Calculated properties

* MoNi [P4/mmm]: HSE06 ΔHf 0.17 eV/atom
* NaRbTeSe [P3m1]: PET-OMAD-S (machine-learned potential) ΔHf -0.72 eV/atom
* Cd₃HgS₂Te₂ [P3m1]: MACE-MPA-0 (machine-learned potential) ΔHf -0.43 eV/atom
* TaRu3Al2 [Cmmm]: r2SCAN+SOC ΔHf -0.77 eV/atom
* YScPdPt [Amm2]: LDA (remark: doubtful: it includes the strain energy of another functional's geometry) ΔHf -1.03 eV/atom
* ZrTa₃Al₂ [Fmm2]: PET-OMat-S (machine-learned potential) ΔHf -0.16 eV/atom
* Au2P2Se3S [P1]: r2SCAN+D3(BJ) ΔHf -0.09 eV/atom
* Ti₂TaNb₃ [P3m1]: MACE-MPA-0 (machine-learned potential) ΔHf 0.01 eV/atom